Computed values

crystal  space group  system  method  remark  result
MnCa2Br6  C2/m, No. 12  2D form, 2L  hybrid DFT (HSE06)  -  net spin moment 0.56 μB per atom
Mo2CeCSi2  P4/mmm, No. 123  neutral Ce-site vacancy, 24-site supercell, all Δμ = 0 relative to the elemental phases  revTPSS  doubtful: it includes the strain energy of another functional's geometry  formation energy 5.50 eV
AlCo2Mo(1 1 0) surface  Fm-3m, No. 225  10.3-Å-thick slab  PET-OMat-S (machine-learned potential)  -  surface energy per unit area 1.95 J/m2
Sn3Pb3S2Se4(10-10) surface  P-3m1, No. 164  10.9-Å-thick slab  optB86b-vdW  -  ionization potential 4.77 eV
RhMnHf2  P4/mmm, No. 123  -  DFT (PBEsol)  -  E_f -0.59 eV atom⁻¹
LiVTiSe4  Cm  (010) surface, 6.9 Å film  hybrid DFT (HSE06)  -  maximum local spin moment 1.958 μB
SrBaF2  R-3m, No. 166  -  DFT (r2SCAN)  -  E_f -3.10 eV atom⁻¹
MgCd4Se2Te3  Cm  neutral Se vacancy (site 2 of 2), 30-atom cell, from the pure elements  r²SCAN+rVV10  doubtful: it includes the strain energy of another functional's geometry  formation energy 3.31 eV
Na2Cd2PBi  Cm, No. 8  -  DFT (PBEsol)  -  V/N 25.2 Å^3/atom
CaKAs  P4/nmm, No. 129  neutral K-site vacancy, simulation box of 24 atoms  AM05  -  total spin magnetic moment of the cell 0.992 μB; maximum local spin moment 0.381 μB
InAu2Sr  R-3m, No. 166  substitutional Pb impurity at the In site, 1 in every 8 substituted  DFT (r2SCAN)  -  substitutional energy 0.53 eV
Al2Ga6N5P3  Pm, No. 6  substitutional C impurity at the P site (site 1 of 3), 1 in every 6 substituted  PBEsol+D3  -  theoretical occupied-unoccupied gap 0.000 eV
Co2PtNi  I4/mmm  (100) surface, 7.2 Å film  WC  doubtful: it includes the strain energy of another functional's geometry  surface energy per unit area 2.84 J/m2
Mg5HfAu6  P-1  neutral Hf-on-Mg antisite (site 1 of 3), 24-atom cell, from the pure elements  BEEF-vdW  -  formation energy 0.69 eV
CoNi3Cu2  Pmn21  (100) surface, 6.2 Å film  hybrid DFT (HSE06)  -  DOS near EF (about ±0.2 eV) 0.226 states/eV per atom; spin polarisation in the vicinity of the Fermi level 6.57 %; maximum local spin moment 2.107 μB
GaNiO3(0 0 1) surface  R-3, No. 148  8.8-Å-thick slab  hybrid DFT (HSE06)  -  theoretical band gap 1.89 eV